Computed values

crystal & symmetry & theory & result \\
\hline
Ac$_{3}$O$_{4}$At & P4/mmm & DFT-r2SCAN & formation energy per atom -3.36 eV/atom \\
Ag$_{3}$PtF$_{7}$ & Cm & DFT-r2SCAN & elastic modulus c$_{44}$ 11.9 GPa; elastic modulus c$_{55}$ 17.3 GPa; elastic modulus c$_{66}$ 13.0 GPa; elastic modulus c$_{15}$ 10.2 GPa; elastic modulus c$_{25}$ -5.3 GPa; elastic modulus c$_{35}$ -1.2 GPa \\